First-principles data

With SevenNet-0 (machine-learned potential), we obtain for the (110) facet of chalcopyrite zinc silicon phosphide [I-42d] (5.7 Å film) a surface energy per unit area of 0.65 J m⁻².